First-principles data

yttrium orthoniobate (0 0 1) (P2/c, monoclinic), 5.3 Å film / DFT (PBEsol) / electron affinity 3.10 eV
scheelite-type CaMoO4 (I41/a), N substituting for O, 6.25% N / DFT (PBE) / lattice constant a 5.296 Å / lattice constant c 11.62 Å / mean distance from the doped site to its nearest neighbour 1.838 Å / change in volume per atom 0.674 %